Computed values

HSE06//r2SCAN+rVV10 gives the reaction 1/2 S2(g) → S(surface) on initially unpassivated, dimerized germanium (100) in the buckled p(2×2) structure, after adsorbing 3.1 sulfur atoms per nm² (periodic surface cell, 1.28 nm² in area) (remark: r2SCAN+rVV10 missed its lab check on metals; a rebuilt layer, which a real surface needn't reach) a mean reaction energy (from zero up to this coverage) of -1.60 eV and a mean reaction energy (from 1.6 per nm² up to this coverage) of -1.59 eV.

harmonic transition-state theory on RPBE//rev-vdW-DF2 predicts that the reaction CH3OH* → CH2OH* + H* on Ir(211) precovered with 12.8 F per nm² (1.09 nm² cell) has a log10 of the forward rate constant in s⁻¹ (200 °C) of 4.2, a log10 of the forward rate constant in s⁻¹ (300 °C) of 5.6, a log10 of the forward rate constant in s⁻¹ (400 °C) of 6.6 and a log10 of the backward rate constant in s⁻¹ (300 °C, per site at unit coverages) of 10.3.

r2SCAN+rVV10 gives the band of the symmetric C-H stretch of CH3 bonded to Ru (one mode per cell) at the reacting site after the step Pt(MeCp)Me3 → Pt(MeCp)Me2* + Me* on Ru(0001) covered by a quarter monolayer of hcp-hollow O in a (2×2) structure (computational cell 1.0 nm² in area) (remark: such values missed their lab check in r2SCAN+rVV10; the product may have lower forms) a harmonic wavenumber of 2989 cm-1, an anharmonic wavenumber (Morse estimate) of 2856 cm-1 and a harmonic wavenumber with D in place of H of 2137 cm-1.

DFT-HSE06 predicts that fluorine replacing carbon adjacent to vanadium replacing silicon in 4H-carborundum (4H polytype, charge +2, spin 1, on the hexagonal site of C and the quasi-cubic site of Si, about C1 symmetry, nucleus: Si with 4 C at 1.87 to 1.90 Å, 3.14 Å from the atom with the most spin, mean of 2 alike) (remark: the isotropic part lacks core polarization) has an isotropic ²⁹Si hyperfine coupling a of -15.5 MHz and an axial ²⁹Si hyperfine coupling b (A∥ = a + 2b) of -1.23 MHz.

PBEsol on r2SCAN geometries gives gallium replacing ruthenium in cubic ruthenium monosilicide (space group Pm-3m, No. 221) (remark: not checked against measurements; may not be converged with the cell's size) a solution energy (against bulk Ga and bulk Ru) of 3.84 eV.

RPBE//rev-vdW-DF2 gives CHCF2(ads) → CCF2(ads) + H(ads) on the Rh(100) surface (remark: not checked against measurements) a reaction energy (each species adsorbed separately) of -0.45 eV.

HSE06 on r2SCAN geometries gives a Ga atom (neighbours O at 1.81, 1.84, 1.84 and 1.89 Å; nearest metal Zn at 2.87 Å; 3.58 Å from the defect) at interstitial H (charge +1; as a hydroxyl; nearest metals Zn at 2.4 Å, Ga at 2.4 Å, Ga at 2.6 Å, Zn at 2.6 Å and Ga at 2.8 Å) in a-Ga-Zn-O (cation ratio Ga:Zn = 2:1) (remark: such values missed their lab check; a learned potential made the glass; includes a lasting rearrangement of the glass) a quadrupole coupling C_Q of ⁷¹Ga of 19.3 MHz and a field-gradient asymmetry η of 0.12.

r2SCAN on HSE06 geometries gives B on Si's site next to interstitial Li in α-quartz SiO2 (space group P3221) (charge +1, spin 1/2, about C1 symmetry, nucleus: Si with 4 O at 1.59 to 1.67 Å, 1.67 Å from the atom with the most spin) a net spin on the atom (in its Voronoi cell) of -0.013 electrons.

PBEsol on HSE06 geometries gives the lithium-nitrogen pair (Li_Ga–N_O) in monoclinic gallium sesquioxide (charge +2, spin 1/2, on the Ga site with 4 O at a mean 1.84 Å and the O site with 3 Ga at a mean 1.87 Å, about C1 symmetry, nucleus: Ga with 6 O at 1.91 to 2.17 Å, 3.03 Å from the atom with the most spin) (remark: the isotropic part lacks core polarization) an isotropic ⁶⁹Ga hyperfine coupling a of 72.2 MHz and an axial ⁶⁹Ga hyperfine coupling b (A∥ = a + 2b) of 5.00 MHz.

r2SCAN+rVV10 predicts that the etch step F(g) → F (on the site's own Si), with none of the surface's bonds parted (the first reaction of F• near the Si-Si back bond of (*Si)3SiCl) on mono-Cl-terminated Si(111), one Cl per top-layer Si (periodic surface cell, 1.15 nm² in area) (remark: not checked against measurements; the gas has taken charge in one state, which semilocal DFT tends to put too low) has an adsorption energy before reaction (negative if bound) of -0.50 eV.

HISS predicts that the O2 interstitial in amorphous Ga-Zn oxide with a cation ratio of Ga:Zn = 5:1 (at the edge of a void, where it stays an S = 1 O2 molecule at net charge 0, neither O attached to a metal atom) (remark: a learned potential made the glass; not checked against measurements, and a related check on crystals missed; one site in one model) has a transition level below conduction band (0/-2) of 1.62 eV, a transition level below conduction band (0/-1) of 1.95 eV and a transition level below conduction band (-1/-2) of 1.29 eV.

PBEsol ΔSCF on r2SCAN+rVV10 geometries predicts that a Cl atom (no bond to the surface; accepting 3 H bonds from O) of reacted SiCl4 (split into Cl3Si (on Hf and O) and Cl (with no bond to the surface)) on (-111)-oriented monoclinic HfO2 with a hydroxylated surface holding 2.3 terminal OH, 2.3 bridged OH and 2.3 H2O per square nanometre (coverage 0.76 × 10¹⁴ cm⁻²) (remark: its lab check passed, but had no case like this; other products may be lower) has a core-level Cl 2p3/2 binding energy (from the vacuum level of the adsorbate-free surface, calibrated to one measured line) of 202.36 eV.